Formula, Space group, System, Functional, Remark, Result
ZrRu3C, Pm-3m, +3% shear strain between [001] and [110], PET-OMAD-S (machine-learned potential), -, E(ε) − E(0) 5.599 meV atom⁻¹; shear stress component 4.502 GPa
monoclinic intermetallic CoCu, C2/m, uniaxial strain ε = +0.8% along [100], GGA-PBE, -, longest Cu bond length in the first coordination shell 2.618 Å; mean ε_trans -0.307 %
trigonal MoWS₃Se, P3m1, (0001) plane strained biaxially by +1.5%, GGA-PBEsol, -, computed minimum direct band gap 1.431 eV
trigonal magnesium zinc oxide MgZnO₂, P3m1, -, MACE-MPA-0 (machine-learned potential), -, cell volume per atom 10 Å^3/atom
hexagonal WNbS₂Te₂, P6̄m2, (0001) plane strained biaxially by -2.4%, rev-vdW-DF2, -, cell volume per atom 21 Å^3/atom
tetragonal Bi₂O₂Se, I4/mmm, (110) plane strained biaxially by +1.2%, GGA-PBEsol, -, lowest zone-centre optic mode frequency (negative when imaginary) 36.92 cm^-1
tetragonal IrNi₃Ge₂Si₂, I4mm, uniaxial strain ε = -2% along [110], GGA-PBE, -, DOS within ~0.2 eV of E_F 0.226 states/eV per atom; E(ε) − E(0) 0.251 meV atom⁻¹; applied uniaxial stress (σ > 0 for tension) -0.578 GPa
hexagonal intermetallic MgBi₂, P6/mmm, fixed AgBi₂ cell, GGA-PBEsol, doubtful, DOS within ~0.2 eV of E_F 0.592 states/eV per atom; ⟨v_F⟩ 8.878 10⁵ m/s